Calculated properties

Pt2Ge (No. 147); r2SCAN; crystal density 16.39 g/cm3; energy above the lowest-energy combination of other phases 56 meV per atom; energy of cohesion 5.45 eV per atom; density of states at the Fermi level 0.18 per eV per atom